Simulation summary

Task: estimate the rVV10 result for C₇H₈N₄S [#4].
Answer: formation enthalpy -0.07 eV atom⁻¹